Computed values

When an ordered monolayer of the thiol C11H24S (R-SH → RS* + ½ H2, R = undecyl) on adsorbate-free W(110) surface (2-molecule cell, 4.04 molecules/nm²) is calculated with BEEF-vdW on rev-vdW-DF2 geometries (remark: this kind of calculation missed its lab check; such changes were mostly too negative), the change in work function on coating is -1.92 eV.

When vacant O site in amorphous In–Ga–Zn oxide (In:Ga:Zn = 1:3:2) (number of atoms: 168, sample index: 6) is calculated with HISS + transition-state theory with r2SCAN prefactors (remark: a learned potential made the glass; not checked against measurements), the log10 of the defect's diffusivity in cm²/s (charge +2, at 100 °C) is -28.1, the log10 of the defect's diffusivity in cm²/s (charge +2, at 200 °C) is -22.7, the log10 of the defect's diffusivity in cm²/s (charge +2, at 300 °C) is -19.2 and the log10 of the defect's diffusivity in cm²/s (charge +2, at 400 °C) is -16.7.

When β-Ga2O3 (C2/m) with Ta on 4.17% of the Ga sites (1.6×10²¹ cm⁻³) (periodic array of neutral dopants, site beside 6 O, at the undoped r2SCAN lattice, no spin-orbit coupling) is calculated with HSE06 on r2SCAN geometries (remark: not checked against measurements), the mean energy of the majority-spin Ta d level in the conduction band (above the valence band edge) is 6.01 eV, the bottom of the majority-spin Ta d level in the conduction band (above the valence band edge) is 5.94 eV, the top of the majority-spin Ta d level in the conduction band (above the valence band edge) is 6.09 eV, the filling of the majority-spin Ta d level in the conduction band is 0.0 % and the share on Ta of the majority-spin Ta d level in the conduction band is 73 %.

When a top Ba atom (originally bonded to 7 F) carrying 1 PEt3 on (111)-oriented BaF2 surface (surface unit cell of 1.48 nm²) is calculated with r2SCAN+rVV10, the Bader charge of the Ba atom is 1.71 e, the total Bader charge of the ligands is 0.04 e, the outward displacement of the Ba atom is 0.03 Å, the length of the Ba atom's shortest bond to the surface is 2.64 Å and the number of the Ba atom's remaining bonds to the surface is 7.

We ran r2SCAN on tetragonal (P42/nmc) ZrO2 with La on 6.25% of the cation sites and compensating vacancies on 1.56% of the O sites (clamped to the polar phase's (111) plane at +2% biaxial strain, in its own lowest orientation, one quasi-random Zr30La2O63 cell) (remark: not checked against measurements; the tetragonal cell is distorted, and is tetragonal only on average) and found that its shortest edge of the pseudocubic cell is 5.156 Å, its middle edge of the pseudocubic cell is 5.179 Å and its longest edge of the pseudocubic cell is 5.284 Å.

When the ethanethiol/Rh(111) adsorption system with a bare substrate surface (coverage 1.01 per nm², reacted: split into C2H5S (on Rh) and H (on Rh), 1 S-H bond opened) is calculated with rev-vdW-DF2 (remark: the same calculation in r2SCAN+rVV10 missed its lab check; other products may be lower), the reactive adsorption energy from the gas (negative if exothermic) is -2.62 eV.

We ran LDA on polar orthorhombic (Pca21) ZrO2 with Y on 6.25% of the cation sites and Ta on 6.25% of the cation sites ((001) film at -2% biaxial strain, one quasi-random Zr28Y2Ta2O64 cell, uniform polarization reversal through the tetragonal structure) (remark: the same calculation in r2SCAN+rVV10 missed its lab check; real films switch at far lower fields) and found that its intrinsic coercive field from the path's steepest slope (forward) is 9.4 MV/cm and its intrinsic coercive field from the path's steepest slope (backward) is 9.5 MV/cm.

We ran LC-ωPBE-D3(BJ)/SMD//B3LYP-D4 with no outer waters on the aqueous conversion of [Ag(NH2OH)2(H2O)]⁺ (T-shaped, singlet, ligand bound by 2 amine N, protonated at O on N ×2) to [Ag(NH2OH)2]⁺ (linear, singlet, ligand bound by 2 amine N, protonated at O on N ×2) (balanced by liquid water; ligand, in any protonation state: hydroxylamine) (remark: not checked against measurements) and found that its standard Gibbs energy change at 25 °C is -5.3 kJ/mol.

When gaseous SiH3SiHI2 is calculated with ωB97X-D3(BJ), the dipole moment is 1.24 D.

We ran PBEsol + Boltzmann transport with a constant mean free path on BiPtTe in P213 (cell and coordinates from the r²SCAN meta-GGA) (remark: not checked against measurements; without dispersion, so weakly bound layers or chains may lie too far apart) and found that its transverse orbital magnetoresistance Δρ/ρ (averaged over three axes, with field times mean free path at 100 T nm) is 1.5 %, its transverse orbital magnetoresistance Δρ/ρ (averaged over three axes, with field times mean free path at 1000 T nm) is 47 %, its longitudinal orbital magnetoresistance Δρ/ρ (averaged over three axes, with field times mean free path at 100 T nm) is 0.76 % and its longitudinal orbital magnetoresistance Δρ/ρ (averaged over three axes, with field times mean free path at 1000 T nm) is 28 %.

When an O atom (bonded to 3 In and 1 Zn at 2.03 to 2.23 Å) in amorphous In-Zn oxide (In:Zn = 1:1) (defect-free, quenched sample 3) is calculated with HSE06 on r2SCAN geometries (remark: such values missed their lab check; a learned potential made the glass), the quadrupole coupling C_Q of ¹⁷O is -3.03 MHz.

We ran optB88-vdW//rev-vdW-DF2 on SiH2F* → SiH2* + F* on the Mo/Si-terminated (110) surface of tetragonal MoSi2 (remark: the same calculation in rev-vdW-DF2 missed its lab check) and found that its activation barrier from the adsorbed reactant is 0.80 eV.